Calculated properties

With r2SCAN+rVV10, we obtain for Cs3ErSc2Te6 (C2/m) an electron DOS effective mass of 1.5 m₀, an effective density of states in the conduction band at 300 K of 4.4e+19 per cm³, a ΔE to next CB of 0.17 eV, an effective mass of holes of 0.48 m₀, an effective hole mass for density of states calculations of 0.99 m₀ and an effective density of states for holes at T = 300 K of 2.5e+19 per cm³. With r2SCAN, we obtain for BiGa₂O₈Ru (Cmmm, #65) an electron DOS effective mass of 9.9 m₀, an effective density of states in the conduction band at 300 K of 7.9e+20 per cm³, an energy distance to the next-lowest conduction band with the same spin orientation of 0.37 eV, an effective mass of holes of 2.7 m₀, an effective hole mass for density of states calculations of 6.8 m₀ and an effective density of states for holes at T = 300 K of 4.5e+20 per cm³. With r2SCAN+rVV10, we obtain for PtC₄O₂N₂H₁₀Cl₂ (P1̄, #2) an electron DOS effective mass of 5.4 m₀, an effective density of states in the conduction band at 300 K of 3.2e+20 per cm³, a ΔE to next CB of 0.36 eV, an effective mass of holes of 4.6 m₀, an effective hole mass for density of states calculations of 6.0 m₀ and an effective density of states for holes at T = 300 K of 3.7e+20 per cm³. Calculations on aluminium phosphite (Al₂(HPO₃)₃) (P6₃/m, #176) with r2SCAN yield an electron DOS effective mass of 2.3 m₀, an effective density of states in the conduction band at 300 K of 8.6e+19 per cm³, a ΔE to next CB of 0.00 eV, an effective mass of holes of 8.2 m₀, an effective hole mass for density of states calculations of 13 m₀ and an effective density of states for holes at T = 300 K of 1.1e+21 per cm³. Calculations on BaFKO (R3m, #160) with r2SCAN yield an electron DOS effective mass of 0.49 m₀, an effective density of states in the conduction band at 300 K of 8.6e+18 per cm³, a ΔE to next CB of 1.92 eV, an effective mass of holes of 5.4 m₀, an effective hole mass for density of states calculations of 18 m₀ and an effective density of states for holes at T = 300 K of 1.9e+21 per cm³. Calculations on AgAsBr₆K₂ (R3̄, #148) with r2SCAN+rVV10 yield an electron DOS effective mass of 0.88 m₀, an effective density of states in the conduction band at 300 K of 2.1e+19 per cm³, a ΔE to next CB of 1.60 eV, an effective mass of holes of 0.45 m₀, an effective hole mass for density of states calculations of 1.2 m₀ and an effective density of states for holes at T = 300 K of 3.2e+19 per cm³. Calculations on BaBr₉Cs₃Mn₂ (P3̄m1, #164) with r2SCAN+U+rVV10 yield an electron DOS effective mass of 0.45 m₀, an effective density of states in the conduction band at 300 K of 7.5e+18 per cm³, an energy distance to the next-lowest conduction band with the same spin orientation of 0.11 eV, an effective mass of holes of 6.3 m₀, an effective hole mass for density of states calculations of 13 m₀ and an effective density of states for holes at T = 300 K of 1.2e+21 per cm³. With r2SCAN, we obtain for germanium(IV) oxide (GeO₂) (C2, #5) an electron DOS effective mass of 0.48 m₀, an effective density of states in the conduction band at 300 K of 8.3e+18 per cm³, a ΔE to next CB of 2.54 eV, an effective mass of holes of 6.7 m₀, an effective hole mass for density of states calculations of 15 m₀ and an effective density of states for holes at T = 300 K of 1.5e+21 per cm³. Calculations on C₈H₅FeNO₂ (P2₁2₁2₁, #19) with r2SCAN+rVV10 yield an electron DOS effective mass of 5.7 m₀, an effective density of states in the conduction band at 300 K of 3.4e+20 per cm³, a ΔE to next CB of 0.00 eV, an effective hole mass for density of states calculations of 22 m₀, an effective density of states for holes at T = 300 K of 2.7e+21 per cm³ and an energy separation between the two highest valence bands of 0.00 eV. With r2SCAN+rVV10, we obtain for TlInP2Se6 (P-1) an electron DOS effective mass of 1.2 m₀, an effective density of states in the conduction band at 300 K of 3.3e+19 per cm³, a ΔE to next CB of 0.08 eV, an effective mass of holes of 1.5 m₀, an effective hole mass for density of states calculations of 4.1 m₀ and an effective density of states for holes at T = 300 K of 2.1e+20 per cm³. Calculations on Br₆CsNaPa (P3̄1c, #163) with r2SCAN+rVV10 yield an electron DOS effective mass of 15 m₀, an effective density of states in the conduction band at 300 K of 1.4e+21 per cm³, an energy distance to the next-lowest conduction band with the same spin orientation of 0.00 eV, a ΔE from CBM to opposite-spin CBM of 0.42 eV, an effective hole mass for density of states calculations of 21 m₀ and an effective density of states for holes at T = 300 K of 2.5e+21 per cm³. Calculations on Cd₂O₆PoRb₂ (C2/m, #12) with r2SCAN yield an electron DOS effective mass of 0.49 m₀, an effective density of states in the conduction band at 300 K of 8.7e+18 per cm³, a ΔE to next CB of 3.04 eV, an effective mass of holes of 5.6 m₀, an effective hole mass for density of states calculations of 11 m₀ and an effective density of states for holes at T = 300 K of 9.7e+20 per cm³.